Calculated properties

Within r²SCAN+rVV10, Mg4NiRh (I422) is found to have a total magnetic moment per atom of 0.00 μB per atom.

Within r²SCAN+rVV10, LaNi4Bi12 (Im-3) is found to have a total magnetic moment per atom of 0.00 μB per atom.

InTi7N8 (Fm-3m) was studied in r2SCAN, where its total magnetic moment per atom equals 0.00 μB per atom.

Sn2Sb2Te5 (P-3m1) was studied in r2SCAN, where its total magnetic moment per atom equals 0.00 μB per atom.

Tm3Ru2Ga9 (Immm) was studied in r2SCAN (remark: 4f moments left out), where its total magnetic moment per atom equals 0.00 μB per atom.

MgSnTeO6 (P-31c) was studied in r2SCAN, where its total magnetic moment per atom equals 0.00 μB per atom.

tetragonal SrSnO3 (I4/mcm) was studied in r2SCAN, where its total magnetic moment per atom equals 0.00 μB per atom.

Ba6In7O16 (I-43d) was studied in r2SCAN, where its total magnetic moment per atom equals 0.00 μB per atom.